DFT results

[r²SCAN] amorphous In-Ga-O with In:Ga = 1:2, Ga atom (bonded to 5 O at 1.82 to 2.16 Å), undefected host, quenched structure no. 8 (remark: such values missed their lab check; a learned potential made the glass): ⁷¹Ga quadrupole coupling constant (C_Q) = -27.0 MHz, electric field gradient asymmetry parameter = 0.73
[rev-vdW-DF2] H-saturated Si(100)-2×1 (two H per dimer, one on each Si), band of the antisymmetric C-H stretch of CH3 bonded to C (4 modes per cell) at the reacting site after the step Si-H* + Hf(MeCp)2Me(OMe) → Si-Hf(MeCp)2(OMe)* + CH4, lateral cell size 1.2 nm² (remark: the product may have lower forms): mean length of the bonds involved in the stretch = 1.102 angstrom